Compound & Symmetry & Case & Theory & Result \\
\hline
Nb2TaMo6 & C2/m & -4.5% uniaxial strain along [100] & PET-OMat-S (machine-learned potential) & strain energy 24.15 meV per atom; longitudinal stress in uniaxial tension (+) or compression (−) -11.29 GPa \\
AuFeSb4 & P2/m, monoclinic & (001)-plane biaxial strain: +1.5% & PET-OMat-S (machine-learned potential) & strain energy 3.802 meV per atom; average in-plane normal stress (+ tensile, − compressive) 1.686 GPa \\
Nb4Mo3Ni2 & P-3m1 & -0.75% uniaxial strain along [1-100] & SevenNet-l3i5 (machine-learned potential) & strain energy 0.164 meV per atom; longitudinal stress in uniaxial tension (+) or compression (−) -0.461 GPa \\
PdIrGe & P4/nmm, tetragonal & (100)-plane biaxial strain: -1% & PET-OMAD-S (machine-learned potential) & strain energy 2.455 meV per atom; average in-plane normal stress (+ tensile, − compressive) -2.542 GPa \\
quartz (SiO2) & P3_221, trigonal & +3.6% shear, axes [11-20] and [0001] & MACE-MPA-0 (machine-learned potential) & strain energy 2.829 meV per atom; shear stress τ 1.870 GPa \\
Li2PtH6 & Fm-3m & +2% uniaxial strain along [110], other dimensions held & MACE-MPA-0+D3(BJ) (machine-learned potential) & strain energy 0.657 meV per atom; longitudinal stress in uniaxial tension (+) or compression (−) 1.269 GPa \\
AlCo4Ti5 & P4/mmm, tetragonal & (110)-plane biaxial strain: -1% & PET-OMat-S (machine-learned potential) & strain energy 1.926 meV per atom; average in-plane normal stress (+ tensile, − compressive) -2.262 GPa \\
Ti6CSe2 & C2/m, monoclinic & -3.6% (001) biaxial strain, out-of-plane dimension fixed & SevenNet-l3i5 (machine-learned potential) & strain energy 40.39 meV per atom; average in-plane normal stress (+ tensile, − compressive) -12.55 GPa \\
TeP2O6F2 & P-3, trigonal & (0001)-plane biaxial strain: +2% & rev-vdW-DF2 & strain energy 1.152 meV per atom; average in-plane normal stress (+ tensile, − compressive) 0.883 GPa \\
PtAgCuAl & Pmmm & +0.8% biaxial strain in the (001) plane & PET-MAD-S 1.6 (machine-learned potential) & strain energy 1.201 meV per atom; average in-plane normal stress (+ tensile, − compressive) 1.677 GPa \\
Al2CoSO8 & Cmmm, orthorhombic & (001)-plane biaxial strain: +1.6% & PET-OMat-S (machine-learned potential) & strain energy 4.728 meV per atom; average in-plane normal stress (+ tensile, − compressive) 5.282 GPa \\
ordered MgS0.5Se0.25Te0.25 & P3m1, trigonal & (0001)-plane biaxial strain: +2% & DFT-PBEsol & strain energy 4.183 meV per atom; average in-plane normal stress (+ tensile, − compressive) 1.255 GPa \\